Simulation summary

## CuGaCr2Se6 [R3], -0.5% uniaxial strain along [0001]
DFT-PBEsol results
N(E) within ~0.2 eV of EF: 0.347 states/eV per atom
spin polarisation near the Fermi level: 53.63 %
largest on-site spin moment: 2.530 μ_B
energy difference ΔE with respect to the unstrained lattice: 0.080 meV/atom
uniaxial normal stress (compression negative): -0.215 GPa